Calculated properties

zinc germanium dinitride (P2₁/c), (010)-oriented surface, d_slab = 15.9 Å
functional: DFT (r2SCAN)
remark: doubtful: it includes the strain energy of another functional's geometry
γ_surf: 1.49 J/m2

CoNiAl2 (P4/mmm), (110) surface, 4.1 Å film
functional: MEAM (force field)
γ_surf: 1.34 J/m2

AuTl2 (I4/mcm), (101) surface, 11.4 Å film
functional: SevenNet-0 (machine-learned potential)
γ_surf: 0.20 J/m2

ZrRuNiSi₂ (I4̄m2), (100)-oriented surface, d_slab = 7.7 Å
functional: DFT (PBE)
γ_surf: 2.31 J/m2

In2PAs (R3m), (11-20) surface, 6.4 Å film
functional: SevenNet-l3i5+D3(BJ) (machine-learned potential)
γ_surf: 0.72 J/m2

ordered Hf₀.₅Zr₀.₅O₂ (Pmmn), (010)-oriented surface, d_slab = 7.2 Å
functional: SevenNet-l3i5 (machine-learned potential)
γ_surf: 0.89 J/m2

MgZr (R3̄m), (112̄0)-oriented surface, d_slab = 9.1 Å
functional: DFT (r2SCAN)
γ_surf: 1.41 J/m2

ilmenite-type MgSnO3 (R-3), (0001) surface, 4.7 Å film
functional: DFT (PBE)
remark: doubtful: it includes the strain energy of another functional's geometry
γ_surf: 0.84 J/m2